DFT-r2SCAN run on low-density a-InGaZnO4 (ρ = 4.75 g/cm³), O atom (bonded to 1 In and 3 Zn; 3.67 Å from the defect) at an O vacancy holding one H (charge +1; as H on metal; the missing O was bonded to 2 Ga and 1 Zn; nearest metals Zn at 2.0 Å, Ga at 2.5 Å, Ga at 3.3 Å, In at 3.6 Å and In at 3.7 Å) (remark: not checked against measurements; a learned potential made the glass; includes a lasting rearrangement of the glass; without the cell's charged background, about 0.2 eV higher per unit of positive charge; with the core hole its sign may differ) finished: initial-state O 1s binding-energy shift (relative to its element's mean in the defect-free film) = 0.28 eV, initial-state O 1s binding-energy shift (relative to the same atom without the defect) = 0.10 eV